formula	symmetry	functional	remark	total magnetic moment per atom [μ_B/atom]
O<sub>5</sub>Pb<sub>3</sub>Ti	P2<sub>1</sub>	r2SCANh	-	0.00
SSc<sub>2</sub>Si	I4<sub>1</sub>/amd	r²SCAN	-	0.00
calcium scandate	Pnma	r²SCAN	-	0.00
palladium(II) sulfate	C2/c	r²SCAN	-	0.00
Al<sub>4</sub>CoFe<sub>3</sub>	I4/mmm	r²SCAN	the magnetic order is undecided	0.41
AgAl<sub>3</sub>As<sub>2</sub>Se<sub>2</sub>	P-4m2	r²SCAN	-	0.00
GaNSnSr<sub>2</sub>	P2<sub>1</sub>/m	r2SCAN+rVV10	-	0.00
BaSb<sub>2</sub>Zn<sub>2</sub>	Pnma	r2SCAN+rVV10	-	0.00
FeIr<sub>3</sub>Sm<sub>2</sub>	R-3m	r²SCAN	4f moments left out	0.00
Ag<sub>2</sub>Ca<sub>2</sub>Hg	C2/m	r2SCAN+rVV10	-	0.00
Ba5Cr5O14	P-3m1	HSE06	-	0.00
C<sub>27</sub>HfSi<sub>26</sub>	F-43m	r2SCANh	-	0.00
Al<sub>2</sub>O<sub>5</sub>Sn	C2/c	r2SCAN+rVV10	-	0.00
Ba<sub>2</sub>O<sub>6</sub>SnTi	Fm-3m	HSE06	-	0.00
Bi<sub>2</sub>CdSn	I-42d	r²SCAN	-	0.00
InAsO3	Pnma	HSE06	-	0.00
Nd<sub>2</sub>Te<sub>5</sub>	Cmcm	r2SCAN+D4	4f moments left out	0.00
NiScSi	Pnma	r²SCAN	-	0.00
Cl<sub>2</sub>F<sub>2</sub>PbSr	P4mm	HSE06	-	0.00
O<sub>5</sub>Pb<sub>2</sub>Te	C2/c	r²SCAN	-	0.00
Heusler Au<sub>2</sub>InLu	-	r²SCAN	-	0.00
FeGeV<sub>2</sub>	P4<sub>2</sub>/mmc	r²SCAN	-	0.40
Ag<sub>7</sub>Li<sub>3</sub>Sn<sub>2</sub>	Fmmm	r²SCAN	-	0.00
CuTe<sub>3</sub>Y<sub>4</sub>	Cmmm	r²SCAN	-	0.00